Calculated properties

Q: What does r2SCAN meta-GGA give for Mg3ZnSe3Te (#6)?
A: The lowest optical phonon at the zone centre (negative if imaginary) is 49.61 cm⁻¹.

Q: What does DFT (PBEsol) give for Ta2NbPt (#225)?
A: The formation energy is -0.29 eV/atom.

Q: What does r2SCAN meta-GGA give for aluminum niobate (AlNbO4) (#216) (P = 4 GPa)?
A: The calculated smallest direct gap is 5.698 eV.

Task: estimate the vdW-DF result for LaSc2InN4 (#139) (remark: doubtful: the gap is so narrow that the bands may be crossed or inverted).
Answer: calculated band gap 0.14 eV